DFT results

Task: estimate the HSE06 hybrid DFT result for defect complex of an oxygen vacancy and an added nitrogen atom near the a-Al2O3/a-InGaZnO4 heterointerface (depth in a-Al2O3 = 0.6 Å, relative to interface 1) (remark: one site in one model; a lower structure may be missing; the passivant doesn't stay bonded at the defect; includes a wider rearrangement of the stack; an unsure charge correction; its depth differs with its charge; not checked against measurements).
Answer: binding energy (positive if bound) relative to a free N atom (Fermi level at the VBM of amorphous InGaZnO4) 7.53 eV and binding energy (positive if bound) relative to a free N atom (Fermi level at mid-gap of amorphous InGaZnO4) 3.60 eV